* oxygen-transfer redox reaction PtCl₂(CO)(g) + N₂O(g) → PtOCl₂(CO)(g) + N₂(g): ωB97X-D3(BJ) transition-state entropy at 298 K and 1 bar (relative to the separated reactants, triplet path, step 1 of 2) -123.4 J/(mol K), zero-point contribution to the transition-state enthalpy (relative to the separated reactants, triplet path, step 1 of 2) -7.7 kJ/mol
* the gas-phase ligand exchange HfCl4 + Zn(C2H5)2 → Hf(C2H5)Cl3 + Zn(C2H5)Cl: ωB97X-D3(BJ) transition-state entropy at 298 K and 1 bar (relative to the separated reactants, singlet path) -189.8 J/(mol K), zero-point contribution to the transition-state enthalpy (relative to the separated reactants, singlet path) 4.7 kJ/mol
* ligand-exchange pathway from NbBr₅ + Al(CH₃)₃ to Nb(CH₃)Br₄ + Al(CH₃)₂Br in the gas phase: ωB97X-D3(BJ) entropy change at 298 K and 1 bar from the separated reactants to the singlet activated complex of step 2 of 2 -193.5 J/(mol K), zero-point energy contribution to the transition-state enthalpy relative to the separated reactants (singlet pathway, step 2 of 2) 8.6 kJ mol⁻¹
* formation of W(BCl₂O)Cl₅ from WOCl₄ and BCl₃ via gas-phase addition: ωB97X-D3(BJ) entropy change at 298 K and 1 bar from the separated reactants to the singlet activated complex of step 2 of 2 -180.2 J/(mol K), zero-point energy contribution to the transition-state enthalpy relative to the separated reactants (singlet pathway, step 2 of 2) 2.7 kJ mol⁻¹
* gas-phase Si₂H₆ activation by Co(CO)₂(NO) through oxidative addition to yield Co(SiH₃)₂(CO)₂(NO): ωB97X-D3(BJ) (remark: spin-contaminated) entropy change at 298 K and 1 bar from the separated reactants to the singlet activated complex of step 1 of 2 -168.9 J/(mol K), zero-point energy contribution to the transition-state enthalpy relative to the separated reactants (singlet pathway, step 1 of 2) 5.1 kJ mol⁻¹
* the gas-phase reaction Al(CH3)3 + Si(OH)3(Si(OH)3) → Al(Si(OH)3)(CH3)2 + Si(OH)3(CH3), second reactant: a molecular model of an oxygen vacancy, which is an Si-Si bond; surface modeled: silica: ωB97X-D3(BJ) (remark: another of the model's groups binds in the highest saddle, which may lie too low) entropy change at 298 K and 1 bar from the separated reactants to the singlet activated complex of step 2 of 2 -198.8 J/(mol K), zero-point energy contribution to the transition-state enthalpy relative to the separated reactants (singlet pathway, step 2 of 2) 13.6 kJ mol⁻¹
* gas-phase insertion MoH2Cp2 + SiCl2 → MoH(SiHCl2)Cp2: ωB97X-D3(BJ) transition-state entropy at 298 K and 1 bar (relative to the separated reactants, singlet path) -170.3 J/(mol K), zero-point contribution to the transition-state enthalpy (relative to the separated reactants, singlet path) -0.6 kJ/mol
* ligand-exchange pathway from Pt(CH₂CHCH₂)₂ + AlCl₃ to Pt(CH₂CHCH₂)Cl + Al(CH₂CHCH₂)Cl₂ in the gas phase: ωB97X-D3(BJ) entropy change at 298 K and 1 bar from the separated reactants to the singlet activated complex of step 1 of 2 -173.6 J/(mol K), zero-point energy contribution to the transition-state enthalpy relative to the separated reactants (singlet pathway, step 1 of 2) 4.1 kJ mol⁻¹
* gas-phase silylation RhCp(CO)2 + SiH4 → Rh(SiH3)(CO)2 + CpH: ωB97X-D3(BJ) entropy change at 298 K and 1 bar from the separated reactants to the singlet activated complex of step 2 of 2 -136.5 J/(mol K), zero-point energy contribution to the transition-state enthalpy relative to the separated reactants (singlet pathway, step 2 of 2) -1.7 kJ mol⁻¹
* the gas-phase reaction Hf(CH3O)(MeCp)2(CH3) + Si(NH2)4 → Hf(MeCp)2(CH3)(NH2) + Si(NH2)3(OCH3), second reactant: a molecular model of an amino group; surface modeled: silicon nitride: ωB97X-D3(BJ) entropy change at 298 K and 1 bar from the separated reactants to the singlet activated complex of step 1 of 2 -221.7 J/(mol K), zero-point energy contribution to the transition-state enthalpy relative to the separated reactants (singlet pathway, step 1 of 2) 13.4 kJ mol⁻¹
* gas-phase protolysis Pt(MeCp)(CH3)3 + HCl → Pt(MeCp)(CH3)2Cl + CH4: ωB97X-D3(BJ) entropy change at 298 K and 1 bar from the separated reactants to the singlet activated complex of step 2 of 2 -155.0 J/(mol K), zero-point energy contribution to the transition-state enthalpy relative to the separated reactants (singlet pathway, step 2 of 2) 12.3 kJ mol⁻¹
* vapor-phase reaction of allyl(cyclopentadienyl)nickel with AlH(CH₃)₂ yielding cyclopentadienylnickel hydride and Al(CH₂CHCH₂)(CH₃)₂: ωB97X-D3(BJ) (remark: spin-contaminated) entropy change at 298 K and 1 bar from the separated reactants to the singlet activated complex of step 1 of 2 -179.1 J/(mol K), zero-point energy contribution to the transition-state enthalpy relative to the separated reactants (singlet pathway, step 1 of 2) 3.1 kJ mol⁻¹
* gas-phase oxidative addition Ru(cymene) + H2 → RuH2(cymene), cymene: p-cymene: ωB97X-D3(BJ) (ωB97X-V for some structures) transition-state entropy at 298 K and 1 bar (relative to the separated reactants, triplet path, step 2 of 2) -111.2 J/(mol K), zero-point contribution to the transition-state enthalpy (relative to the separated reactants, triplet path, step 2 of 2) 8.5 kJ/mol
* the gas-phase ligand exchange MoCp(CO)2(NO) + AlCl3 → MoCl(CO)2(NO) + AlCpCl2: ωB97X-D3(BJ) entropy change at 298 K and 1 bar from the separated reactants to the singlet activated complex of step 1 of 2 -190.5 J/(mol K), zero-point energy contribution to the transition-state enthalpy relative to the separated reactants (singlet pathway, step 1 of 2) -0.5 kJ mol⁻¹
* ligand-exchange pathway from WF₆ + AlI₃ to WF₅I + AlFI₂ in the gas phase: ωB97X-D3(BJ) (ωB97X-V for some structures) transition-state entropy at 298 K and 1 bar (relative to the separated reactants, singlet path) -154.0 J/(mol K), zero-point contribution to the transition-state enthalpy (relative to the separated reactants, singlet path) 1.5 kJ/mol
* the gas-phase oxidative addition Pt(CH3)2 + SiH2Cl2 → Pt(SiH2Cl)(CH3)2Cl: ωB97X-D3(BJ) entropy change at 298 K and 1 bar from the separated reactants to the singlet activated complex of step 2 of 2 -173.5 J/(mol K), zero-point energy contribution to the transition-state enthalpy relative to the separated reactants (singlet pathway, step 2 of 2) 5.2 kJ mol⁻¹
* gas-phase oxygen transfer Ru(PhEt) + N2O → RuO(PhEt) + N2, PhEt: ethylbenzene: ωB97X-D3(BJ) (ωB97X-V for some structures) transition-state entropy at 298 K and 1 bar (relative to the separated reactants, triplet path, step 2 of 2) -149.8 J/(mol K), zero-point contribution to the transition-state enthalpy (relative to the separated reactants, triplet path, step 2 of 2) -3.2 kJ/mol
* gas-phase SiH₄ activation by MoCl₄ through oxidative addition to yield MoH(SiH₃)Cl₄: ωB97X-D3(BJ) transition-state entropy at 298 K and 1 bar (relative to the separated reactants, singlet path) -154.8 J/(mol K), zero-point contribution to the transition-state enthalpy (relative to the separated reactants, singlet path) 9.1 kJ/mol
* gas-phase reaction Hf(CH3O)3Cp + HOSiH2OSiH2OH → Hf(OSiH2OSiH2OH)(CH3O)3 + CpH, path: direct proton transfer from the second OH; second reactant: a molecular model of a pair of neighbouring silanols; surface modeled: silica: ωB97X-D3(BJ) entropy change at 298 K and 1 bar from the separated reactants to the singlet activated complex of step 2 of 2 -228.3 J/(mol K), zero-point energy contribution to the transition-state enthalpy relative to the separated reactants (singlet pathway, step 2 of 2) -2.3 kJ mol⁻¹
* the gas-phase ligand exchange Ir(C2H4)2Cp + AlCl3 → Ir(C2H4)2Cl + AlCpCl2: ωB97X-D3(BJ) entropy change at 298 K and 1 bar from the separated reactants to the singlet activated complex of step 1 of 2 -196.7 J/(mol K), zero-point energy contribution to the transition-state enthalpy relative to the separated reactants (singlet pathway, step 1 of 2) 2.7 kJ mol⁻¹
* gas-phase addition Ta((CH3)3CN)(N(CH3)2)3 + BH3 → TaH(BH2NC(CH3)3)(N(CH3)2)3: ωB97X-D3(BJ) entropy change at 298 K and 1 bar from the separated reactants to the singlet activated complex of step 2 of 2 -174.9 J/(mol K), zero-point energy contribution to the transition-state enthalpy relative to the separated reactants (singlet pathway, step 2 of 2) 13.8 kJ mol⁻¹
* gas-phase ligand exchange Ru(Me-amd)2(CO)2 + Al(CH3)3 → Ru(Me-amd)(CH3)(CO)2 + Al(Me-amd)(CH3)2, Me-amd: N,N'-dimethylacetamidinate: ωB97X-D3(BJ) entropy change at 298 K and 1 bar from the separated reactants to the singlet activated complex of step 2 of 2 -236.3 J/(mol K), zero-point energy contribution to the transition-state enthalpy relative to the separated reactants (singlet pathway, step 2 of 2) 13.5 kJ mol⁻¹
* the gas-phase reaction HfCpCl3 + HOSiH2OSiH2OH → Hf(OSiH2OSiH2OH)Cl3 + CpH, path: direct proton transfer from the second OH; second reactant: a molecular model of a pair of neighbouring silanols; surface modeled: silica: ωB97X-D3(BJ) entropy change at 298 K and 1 bar from the separated reactants to the singlet activated complex of step 1 of 2 -227.0 J/(mol K), zero-point energy contribution to the transition-state enthalpy relative to the separated reactants (singlet pathway, step 1 of 2) -9.6 kJ mol⁻¹
* gas-phase ligand exchange Pt(acac)2 + SiH2Cl2 → Pt(acac)Cl + SiH2ClOC(CH3)(CHC(CH3)(O)), acac: acetylacetonate: ωB97X-D3(BJ) entropy change at 298 K and 1 bar from the separated reactants to the singlet activated complex of step 1 of 2 -165.7 J/(mol K), zero-point energy contribution to the transition-state enthalpy relative to the separated reactants (singlet pathway, step 1 of 2) 1.2 kJ mol⁻¹